[HSE06] thortveitite-type Sc2Ge2O7 [C2/m]: net spin moment = 0.00 μB per atom
[r2SCAN] As2 Lu3 Te1 [P6_3/mmc]: ρ_ph(300 K) along the best-conducting direction (r2SCAN) = 14.30 uOhm cm, resistivity anisotropy ρ_max/ρ_min (r2SCAN) = 23.64, phonon-limited resistivity at 77 K from the Ziman formula (r2SCAN) = 3.75 uOhm cm, temperature coefficient of the phonon-limited resistivity at 300 K in r2SCAN = 0.353 % per K, r2SCAN Drude scattering time τ at 300 K = 22.4 fs, ħω_p (r²SCAN) = 3.23 eV
[r²SCAN+rVV10] Au3 Rb3 Sb2 [R-3m]: largest principal effective mass of holes = 0.79 m_e, energy separation between the highest and second-highest valence bands at the VBM k-point = 0.40 eV, smallest vertical gap to the next band up among states near the conduction band edge = 0.63 eV, minimum splitting between the top two valence bands near the VBM = 0.13 eV
[HSE06] cubic antiperovskite Sr3BiN: E_f = -0.94 eV/atom
[HSE06] Li3 Mg1 Sb3 Zn2 [Imm2]: theoretical band gap = 1.48 eV
[r2SCAN] B2 K1 Rh2 [I4/mmm]: volume per atom = 17.9 A^3/atom
[r²SCAN+U] Fe1 In1 Li2 O4 [Pm]: maximum magnetic moment on an individual atom = 3.78 Bohr magnetons, magnetization = 0.00 T, energy by which FM order is favored over the best competing order = -115 meV per magnetic atom
[HSE06] As2 Mn3 [P-3m1]: theoretical band gap = 0.49 eV